Computed values

trigonal AgBr6SbTl (space group P-31c) | r2SCAN+rVV10 | interband ε2 (3 eV): 2.2 | interband ε2 (5 eV): 5.2
Sc4SiCSb (space group Cmcm) | r2SCAN | interband ε2 (0.5 eV): 18 | interband ε2 (0.75 eV): 18 | interband ε2 (1 eV): 21 | interband ε2 (1.25 eV): 14 | interband ε2 (1.5 eV): 13 | interband ε2 (2 eV): 15
MgAg2Ga8 (space group C2/m) | r2SCAN | interband ε2 (0.5 eV): 143 | interband ε2 (0.75 eV): 94 | interband ε2 (1 eV): 63 | interband ε2 (1.25 eV): 46 | interband ε2 (1.5 eV): 34 | interband ε2 (2 eV): 25
tetragonal Cu2In2PdPtZr2 (space group P-4m2) | r2SCAN | interband ε2 (0.5 eV): 3.1 | interband ε2 (0.75 eV): 14 | interband ε2 (1 eV): 38 | interband ε2 (1.25 eV): 31 | interband ε2 (1.5 eV): 27 | interband ε2 (2 eV): 14
orthorhombic N3NbP (space group Amm2) | r2SCAN | interband ε2 (0.5 eV): 0.00 | interband ε2 (0.75 eV): 0.00 | interband ε2 (1 eV): 0.00 | interband ε2 (1.25 eV): 0.00 | interband ε2 (1.5 eV): 0.04 | interband ε2 (2 eV): 3.7
rhombohedral As3CSc8Te4 (space group R-3m) | r2SCAN | interband ε2 (3 eV): 11 | interband ε2 (5 eV): 9.3
SrGa3Al (space group I4mm) | r2SCAN | interband ε2 (3 eV): 25 | interband ε2 (5 eV): 4.7
monoclinic CaIn4 (space group C2/m) | r2SCAN | interband ε2 (0.5 eV): 47 | interband ε2 (0.75 eV): 41 | interband ε2 (1 eV): 42 | interband ε2 (1.25 eV): 44 | interband ε2 (1.5 eV): 38 | interband ε2 (2 eV): 35